[DFT-PBEsol] ordered Cs0.5Rb0.5Cu2VS4 in Pm: bulk modulus = 25 GPa
[DFT-PBEsol] LaGaF6 in Fm-3m: direction-averaged optical dielectric constant = 2.080, static refractive index n(0) averaged over directions = 1.442, birefringence Δn (ne − no) = 0.000